Simulation summary

Within r2SCAN shifted to the HSE06 gap, Pr(SO4)(OH) [P21/c] is found to have a RI (long-wavelength limit) of 1.73, an ε∞ of 2.98, a refractive index at 589 nm of 1.74, an optical birefringence (λ → ∞) of 0.017, a birefringence at 589 nm of 0.018 and a V-number of 67.
Fr2TlGaCl6 [Fm-3m] was studied in r2SCAN+rVV10 shifted to the HSE06 gap, where its RI (long-wavelength limit) equals 1.87, its ε∞ equals 3.50, its refractive index at 589 nm equals 1.93, its V-number equals 20, its absorption threshold for vertical transitions at α = 1 μm⁻¹ equals 4.02 eV and its calculated optical absorption onset relative to Eg equals 0.73 eV.